Within r2SCAN+rVV10 with HSE06 band edges, HfS3(001) covered by Cs2TeCl6(100), lattice match 2 is found to have a VBO (Cs2TeCl6 relative to HfS3) of 0.840 eV and a CBO (Cs2TeCl6 relative to HfS3) of 2.09 eV.

Within r2SCAN+rVV10 with HSE06 band edges, InS(010) covered by SnS(100) is found to have a VBO (SnS relative to InS) of 0.415 eV and a CBO (SnS relative to InS) of -0.244 eV.